Simulation summary

Ta4ZrN (space group #139), spin-orbit: if heavy by the bands' velocities (r²SCAN, with PBEsol's spin-orbit correction) → plasma frequency ω_p (r²SCAN, with any spin-orbit correction) 5.16 eV
Ga2PdLu (space group #63) by the bands' velocities (r²SCAN, with PBEsol's spin-orbit correction) → plasma frequency ω_p (r²SCAN, with any spin-orbit correction) 4.67 eV
Al4ZnNi2Hf (space group #139) by the bands' velocities (r²SCAN, with PBEsol's spin-orbit correction) → plasma frequency ω_p (r²SCAN, with any spin-orbit correction) 4.55 eV
ScHf3Si4 (space group Pm) by the bands' velocities (r²SCAN, with PBEsol's spin-orbit correction) → plasma frequency ω_p (r²SCAN, with any spin-orbit correction) 3.00 eV